According to r2SCAN, oxygen on the nitrogen site (O_N) in sinoite (Si2N2O) (charge state +1, C1 symmetry) has a mean distance from O to 3 Si neighbours (for the defect's O) of 1.784 Å and a net spin moment of 0 μB.
At the r2SCAN level, an oxygen–oxygen defect pair (O_C–O_C) in 4H-SiC (4H structure, charge state +2, defect point group C1) shows a mean distance from O to 3 Si neighbours (for the defect's O with the shorter distance to its nearest Si) of 1.808 Å, a mean distance from O to 3 Si neighbours (for the defect's O with the longer distance to its nearest Si) of 1.859 Å and a net spin moment of 0 μB.